First-principles data

Formula  Space group  System  Method  Remark  Largest spin moment on one atom [μB]
Rb2VF2Cl4  No. 12  (110) surface, thickness t = 11.2 Å  LDA+U  -  1.014
EuVO4  No. 88  (001) surface, thickness t = 8.5 Å  HSE06  -  5.965
Cu3V2O8  P21/c  -  TASK  not the ground state  0.649
NdP5  No. 11  -  HISS  -  2.996